Within DFT-LDA, zinc-blende SiC is found to have a calculated energy band gap of 1.30 eV. Experimentally, it has a band gap of 2.3 eV (β (cubic, 3C)).